First-principles data

Formula	Case	Theory	Remark	Result
AP-stacked bilayer of GaSe-structured InTe with the AbbA BaaB stacking sequence	sites lettered from the bottom, anions in capitals	r2SCAN+rVV10	not checked against measurements	valence band maximum relative to the vacuum above (at 0.12 of the way from Γ to K) -5.336 eV; share of the valence band maximum on layer 1 from the bottom 50 %; share of the valence band maximum on layer 2 from the bottom 50 %; conduction band minimum relative to the vacuum above (at M) -3.994 eV; share of the conduction band minimum on layer 1 from the bottom 50 %; share of the conduction band minimum on layer 2 from the bottom 50 %
NbOI2-type monolayer NbOI2	at -1% biaxial strain, relaxed from a polar start	r2SCAN+rVV10	not checked against measurements	valence band maximum relative to the vacuum above (at Γ) -5.539 eV; conduction band minimum relative to the vacuum above (at Γ) -4.491 eV
6L WS2 with layer sequence AbA–BcB–CaC–BcB–AbA–BcB (bottom to top)	sites lettered from the bottom, anions in capitals	rev-vdW-DF2 with spin-orbit coupling	not checked against measurements	valence band maximum relative to the vacuum above (at Γ) -5.324 eV; share of the valence band maximum on layer 1 from the bottom 3 %; share of the valence band maximum on layer 2 from the bottom 21 %; share of the valence band maximum on layer 3 from the bottom 40 %; share of the valence band maximum on layer 4 from the bottom 26 %; share of the valence band maximum on layer 5 from the bottom 8 %
an SnS-type monolayer of PbS	relaxed from a polar start	r2SCAN+rVV10	not checked against measurements; it has no polar well	valence band maximum relative to the vacuum above (at 0.80 of the way from Γ to Y) -4.608 eV; conduction band minimum relative to the vacuum above (at 0.84 of the way from Γ to X) -2.516 eV